First-principles data

A sheet of VOBr (+4% uniaxial strain along a shortest lattice vector, other dimensions held) was studied in CHGNet 0.3.0 (machine-learned potential), where its energy difference ΔE with respect to the unstrained lattice equals 6.528 meV/atom and its uniaxial stress (tension positive) equals 2.436 N/m.
Within Stillinger-Weber (force field), Zn3CdS2Se2 (P3m1, No. 156) (-2.4% uniaxial strain along [1-100]) is found to have an energy difference ΔE with respect to the unstrained lattice of 3.483 meV/atom and a σ (uniaxial, tension positive) of -2.055 GPa.
Within MACE-MPA-0+D3(BJ) (machine-learned potential), a sheet of PtHfSSe3 (+3% biaxial strain in its plane) is found to have an energy difference ΔE with respect to the unstrained lattice of 17.12 meV/atom and a mean in-plane 2D stress (positive = tensile) of 2.288 N/m.
Within MACE-MPA-0 (machine-learned potential), AlW6SiC4 (P-6m2, No. 187) (+2% uniaxial strain along [1-100]) is found to have an energy difference ΔE with respect to the unstrained lattice of 3.343 meV/atom and a σ (uniaxial, tension positive) of 4.381 GPa.
SnCSi6 (P-42m, No. 111) (+1.5% uniaxial strain along [001]) was studied in PBE, where its energy difference ΔE with respect to the unstrained lattice equals 1.413 meV/atom and its σ (uniaxial, tension positive) equals 1.608 GPa.
NbMoN2 (P-3m1) (-2% uniaxial strain along [0001]) was studied in PBE (remark: doubtful), where its energy difference ΔE with respect to the unstrained lattice equals 9.362 meV/atom.
Within PBEsol, a sheet of SnSSe (+2% biaxial strain in its plane) is found to have an energy difference ΔE with respect to the unstrained lattice of 7.604 meV/atom and a mean in-plane 2D stress (positive = tensile) of 1.573 N/m.
Within PET-MAD-S 1.6 (machine-learned potential), ordered W0.125Mo0.875 (P2/m, No. 10) (+2.4% biaxial strain in the (100) plane) is found to have an energy difference ΔE with respect to the unstrained lattice of 19.57 meV/atom and a mean biaxial stress (tension positive) of 8.194 GPa.
W7Ru (Im-3m, No. 229) (+1.6% uniaxial strain along [111], other dimensions held) was studied in CHGNet 0.3.0 (machine-learned potential), where its energy difference ΔE with respect to the unstrained lattice equals 5.417 meV/atom and its σ (uniaxial, tension positive) equals 7.138 GPa.
Within PBE, TiZrGe4O12 (C2, No. 5) (+1.2% shear strain between [001] and [010]) is found to have an energy difference ΔE with respect to the unstrained lattice of 0.280 meV/atom and a τ of 0.523 GPa.
ordered In0.25Ga0.75N (Cm, No. 8) (-1.5% biaxial strain in the (100) plane) was studied in PBEsol, where its energy difference ΔE with respect to the unstrained lattice equals 6.376 meV/atom and its mean biaxial stress (tension positive) equals -5.626 GPa.
AlPS4 (I222, No. 23) (+2.4% biaxial strain in the (001) plane) was studied in LDA (remark: doubtful: it relaxed to a cell whose proportions differ from the given one's by over 8%), where its energy difference ΔE with respect to the unstrained lattice equals 4.524 meV/atom and its mean biaxial stress (tension positive) equals 1.456 GPa.
TiHfPbCaO6 (I-4, No. 82) (-2% biaxial strain in the (110) plane) was studied in PET-MAD-S 1.6+D3(BJ) (machine-learned potential), where its energy difference ΔE with respect to the unstrained lattice equals 12.48 meV/atom and its mean biaxial stress (tension positive) equals -8.413 GPa.
Within SevenNet-l3i5 (machine-learned potential), a sheet of FeI2 (-1.2% biaxial strain in its plane) is found to have an energy difference ΔE with respect to the unstrained lattice of 1.656 meV/atom and a mean in-plane 2D stress (positive = tensile) of -0.470 N/m.
Sn4GeS3Te2 (R3m) (-1% biaxial strain in the (0001) plane) was studied in PET-OMAD-S (machine-learned potential), where its energy difference ΔE with respect to the unstrained lattice equals 0.860 meV/atom and its mean biaxial stress (tension positive) equals -0.559 GPa.
wurtzite InP (P63mc) (+2% uniaxial strain along [0001]) was studied in PET-MAD-S 1.6 (machine-learned potential), where its energy difference ΔE with respect to the unstrained lattice equals 3.612 meV/atom and its σ (uniaxial, tension positive) equals 2.261 GPa.
Within PBEsol, monoclinic GaAlO3 (C2/m) (+1.5% biaxial strain in the (001) plane, other dimensions held) is found to have an energy difference ΔE with respect to the unstrained lattice of 5.423 meV/atom.
ScIn7N8 (C2/m) (-3% uniaxial strain along [001], other dimensions held) was studied in PBE, where its energy difference ΔE with respect to the unstrained lattice equals 11.99 meV/atom and its σ (uniaxial, tension positive) equals -9.954 GPa.
ordered TiGe0.5Si1.5 (C222, No. 21) (+1.5% uniaxial strain along [001], other dimensions held) was studied in PBE, where its energy difference ΔE with respect to the unstrained lattice equals 3.504 meV/atom and its σ (uniaxial, tension positive) equals 5.209 GPa.
Within PET-OMat-S (machine-learned potential), GeSiC (Imm2, No. 44) (-2% biaxial strain in the (001) plane) is found to have an energy difference ΔE with respect to the unstrained lattice of 6.824 meV/atom and a mean biaxial stress (tension positive) of -3.752 GPa.
PbSnSeTe (R3m, No. 160) (-1.2% uniaxial strain along [0001]) was studied in rev-vdW-DF2, where its energy difference ΔE with respect to the unstrained lattice equals 0.575 meV/atom and its σ (uniaxial, tension positive) equals -0.508 GPa.
orthorhombic TiBaO3 (-2% biaxial strain in the (100) plane) was studied in PBEsol, where its energy difference ΔE with respect to the unstrained lattice equals 7.034 meV/atom and its mean biaxial stress (tension positive) equals -4.510 GPa.
wurtzite InSb (P63mc) (-1.5% biaxial strain in the (0001) plane) was studied in LDA, where its energy difference ΔE with respect to the unstrained lattice equals 4.793 meV/atom and its mean biaxial stress (tension positive) equals -1.544 GPa.
Within PBEsol, ThSbTe (P4/nmm, No. 129) (+2% biaxial strain in the (100) plane, other dimensions held) is found to have an energy difference ΔE with respect to the unstrained lattice of 11.26 meV/atom and a mean biaxial stress (tension positive) of 3.034 GPa.